Calculated properties

HgZn5S6 in P3m1 was studied in HISS, where its calculated widest gap near the Fermi level equals 2.498 eV and its calculated gap between filled and empty levels equals 2.498 eV.
The (110) face of CoPd3 in P4/mmm (7.6 Å film) was studied in PBEsol+SOC, where its work function equals 5.00 eV.
Within DFT-PBEsol, Mo5B2P in I4/mcm is found to have a density of states within about 0.4 eV of the Fermi level of 0.647 states/eV per atom.
The (010) surface of NbV2W3Mo6 in Cmmm (4.7 Å film) was studied in r²SCAN+SOC, where its work function equals 3.97 eV.
La6In2N in Fm-3m was studied in PET-OMat-S (machine-learned potential), where its lowest optical phonon at the zone centre (negative if imaginary) equals 31.90 cm⁻¹.
Ga at the Zn position (next to 3 In and 6 La) in LaZnIn in P31m (1 in 9) was studied in PET-OMAD-S (machine-learned potential), where its substitution energy equals -0.50 eV.
Within DFT-HSE06, cubic HfV2O7 in Pa-3 (remark: doubtful: it includes the strain energy of another functional's geometry) is found to have a formation energy of -2.83 eV per atom.
Within DFT (LDA), the (110) face of Nb2RhCo in P4/mmm (7.9 Å film) (remark: doubtful: it includes the strain energy of another functional's geometry) is found to have a surface energy of 2.81 J/m².
The (11-20) face of ZrPdAg in P63/mmc (9.4 Å film) was studied in HSE12s, where its calculated band gap equals 0.00 eV.
A film, in (100) orientation, of YRu2GeSi (about 8 Å thick, with Fe for the outermost Ru) was studied in SOGGA, where its net magnetic moment equals 0.41 μB per atom.
Within DFT-r2SCAN, Li substituting for Mg (site 1 of 2) in Mg2PbMnO6 in R3 (1 in 8) is found to have a net spin moment of the cell of 11 μB and a largest spin moment on one atom of 2.649 μB.
Ga at the Au position in AuGeAs2 in I-42d (1 in 8) was studied in DFT-PBEsol, where its density of states within about 0.4 eV of the Fermi level equals 0.361 states/eV per atom.
The (101) face of Ti4FeRh in P4/mmm (8.6 Å film) was studied in DFT-r2SCAN, where its work function equals 3.30 eV.
Within DFT-PBEsol, the (10-10) face of Sc2ZrO in P63/mmc (13.6 Å film) is found to have a surface energy of 1.74 J/m².
Within DFT-r2SCAN, VCoNi2Si5 in Imm2 is found to have a formation energy of -0.41 eV per atom.
Within DFT-HSE06, the (100) face of WPd3 in I4/mmm (5.8 Å film) is found to have a calculated band gap of 0.00 eV.
Within optB86b-vdW, a neutral Si antisite on the Pt site in Nb2PtSi2 in P4/mbm (30-atom cell, from the pure elements) (remark: doubtful: it includes the strain energy of another functional's geometry) is found to have a formation energy of 2.20 eV.
The (11-20) surface of BaMgAsH in P3m1 (6.8 Å film) was studied in HISS, where its electron affinity equals 2.15 eV.
Within DFT-r2SCAN, the (101) face of Sc3CuAl2 in P4/mmm (6.1 Å film) is found to have a work function of 3.85 eV.
Within DFT-HSE06, Sr at the Cd position in stannite Cu2CdGeSe4 (1 in 4) is found to have a calculated widest gap near the Fermi level of 0.945 eV and a calculated gap between filled and empty levels of 0.945 eV. In the lab, undoped Cu2CdGeSe4 (α, stannite type, I-42m) shows a band gap of 1.2 eV.
V8Pt in I4/mmm was studied in GAM (remark: doubtful: it includes the strain energy of another functional's geometry), where its formation energy equals -0.15 eV per atom.
A neutral S vacancy in a sheet of GaSF (48-atom cell, from the pure elements) was studied in DFT-HSE06, where its formation energy equals 3.56 eV.
RuPd2NiGe2 in P42/nmc was studied in PET-OMat-S (machine-learned potential), where its volume equals 14.7 Å³ per atom.
Cl at the O position (site 3 of 3) in KLaTi2O6 in P4/mmm (1 in 24) was studied in vdW-DF (remark: doubtful: it includes the strain energy of another functional's geometry), where its substitution energy equals 3.11 eV.